Computed values

With r2SCAN+rVV10, we obtain for a Br atom (bonded to H, and to Ga of the surface) of intact adsorbed HBr on bare GaN(10-10) (coverage 1.01 per nm²) (remark: at best metastable, as a reacted form is lower) a d_Br-H of 1.44 Å, a Br–Ga bond length to the surface of 2.71 Å and a Δz above the uppermost heavy atom of the adsorbate-free surface of 2.2 Å.